Calculated properties

1. TlBiS2 (thallium bismuth sulfide) in R-3m: HSE06 computed electronic band gap 0.83 eV [measured: band gap 0.4 eV]
2. InGeTe3 in R-3: r²SCAN+rVV10 effective static dielectric constant seen by a point charge 17.0
3. Y5Ge3N in P63/mcm: r²SCAN+rVV10 compression modulus 91 GPa
4. Ga4Zn4La3 in Immm, (103) slab: r²SCAN work function 3.10 eV